{"compound": "ZrMg6O8", "space_group": "Fm-3m", "system": "substitutional selenium impurity at the oxygen site (5-fold site), substituted fraction x = 1/32", "method": "GGA-PBEsol", "substitutional energy [eV]": 4.68}